Computed values

[rev-vdW-DF2//r2SCAN+rVV10] amorphous SiO2 with 4.1 OH/nm², reaction [C2H3O2]* + MoCl5 → Cl* + [C2H3O2]MoCl4 at a full inhibitor layer of acetic acid (bound by AcOH + OH* → C2H3O2* + H2O; 3.4 per nm²), less one molecule per cell,, A = 1.45 nm² per cell (remark: not checked against measurements; an unconfirmed saddle; one patch of a glass that a learned potential made; the slab has a lower form): apparent barrier (transition state vs. separated reactants) = 0.67 eV, energy barrier with respect to the adsorbed state = 1.61 eV